DFT results

According to r²SCAN on r²SCAN+rVV10 geometries, a C atom (in CH3O3Zn; bonded to 3 H and O) of the adsorbed product of the step O-ZnMe* + O3 → O-Zn(OOOMe)* (earlier: ZnMe2 binds at O-H and loses Me as CH4) on α-cristobalite SiO2(101) with 4.9 single silanols per nm² (coverage 0.61 per nm²) (remark: the product may have lower forms) has a Bader charge of C (ground state) of 0.45 e, a Bader charge of C (with the core hole, counting its charge) of -0.63 e and an adsorbate's gain of Bader electrons with the core hole (which overstates the charge transfer) of 0.10. According to DFT (r2SCAN), the complex formed by carbon-site boron and carbon-site sulfur in 4H-silicon carbide (4H polytype, charge -1, on the C site with 4 Si at 1.88 to 1.90 Å and the C site with 4 Si at 1.89 Å) has a Bader charge of C (one atom 6.2 Å from the defect's centre) of -2.77 e and a Bader charge of C (one atom 6.6 Å from the defect's centre) of -2.77 e. According to r²SCAN on r²SCAN+rVV10 geometries, a C atom (in C5O5W; bonded to O and W) of reacted W(CO)6 (split into C5O5W (on Cu) and CO (on Cu)) on clean (100) surface of copper (coverage 0.99 per nm²) (remark: other products may be lower; a charge-transfer final state, so the main line may lie higher) has a Bader charge of C (with the core hole, counting its charge) of 0.23 e and an adsorbate's gain of Bader electrons with the core hole (which overstates the charge transfer) of 0.85. According to r²SCAN on r²SCAN+rVV10 geometries, a C atom (bonded to O and 2 C) of intact adsorbed acetylacetone (enol) on bare (0001)-oriented slab of hexagonal La2O3 (coverage 0.83 per nm²) (remark: at best metastable, as a reacted form is lower; a little less sure, as it converged slowly) has a Bader charge of C (with the core hole, counting its charge) of -0.49 e and an adsorbate's gain of Bader electrons with the core hole (which overstates the charge transfer) of 0.22.